DFT results

Crystal & Space group & System & Method & Remark & Theoretical bandgap [eV] \\
\hline
GaAlS$_{3}$ & Cc, No. 9 & +0.75% biaxial strain in the (001) plane & PBE0@PBE & - & 4.07 \\
Ga2AlP3 & I-4m2 & - & HSE06@PBE & - & 2.32 \\
ZrNF & F-43m & - & rSCAN & - & 3.63 \\
CoPt2NiGe4 & Pm & -1.6% uniaxial strain along [100] & DFT (r2SCAN) & - & 0.00 \\
Sn2SSe & Pmc21 & - & HSE06@PBE & doubtful & 1.06 \\
Pb$_{2}$SbTaO$_{6}$ & Amm2, No. 38 & - & PBE0@PBE & - & 1.80 \\
GeSi$_{3}$O$_{8}$ & C2, No. 5 & +1.6% biaxial strain in the (001) plane & HSE06@PBE & - & 6.69 \\
TaSbO$_{5}$ & Amm2, No. 38 & - & PBE0@PBE & - & 3.40 \\
caesium lead iodide & Pm-3m, No. 221 & - & WC & - & 1.18 \\
HfNb$_{2}$Mo$_{3}$N$_{6}$ & P-6m2, No. 187 & P-6m2 order with 0% unlike pairs & DFT (PBE) & - & 0.00 \\
ZrTiN$_{2}$I$_{2}$ & Pmm2, No. 25 & -1.6% uniaxial strain along [100] & optB88-vdW & - & 0.36 \\
PtCu$_{5}$ & Cmmm, No. 65 & +1% uniaxial strain along [001] & DFT (r2SCAN) & - & 0.00 \\